According to WC, the hafnium tantalum carbide Hf2TaC2 (space group R-3m) (lattice fixed to that of Hf2ZrC2) has a density of states within about 0.2 eV of the Fermi level of 0.698 states/eV per atom.
According to HSE, AlB3P2As2 (space group P3m1) ((0001) biaxial strain, ε = -1%) has a density of states within about 0.2 eV of the Fermi level of 0.116 states/eV per atom.
According to HSE, Fe3Rh (space group Pm-3m) (remark: not the ground state) has a density of states within about 0.2 eV of the Fermi level of 0.521 states/eV per atom, a spin polarisation near the Fermi level of -74.78 %, an elastic constant C11 of -69.28 GPa, an elastic constant C12 of 303.8 GPa, an elastic constant C44 of -130.6 GPa and a largest spin moment on one atom of 3.397 μB.
At the LDA level, As2O2Se (space group I4/mmm) shows a density of states within about 0.2 eV of the Fermi level of 0.064 states/eV per atom.